First-principles data

crystal; symmetry; system; functional; cubic anharmonic force as a percentage of the harmonic force at classical thermal displacements; four-phonon scattering as a percentage of all scattering of heat-carrying phonons; 100 × κ_C/(κ_P + κ_C)
Ca3 Ga2 Ge3 O12; Ia-3d; at 300 K; DFT (r2SCAN); 15; 3; 14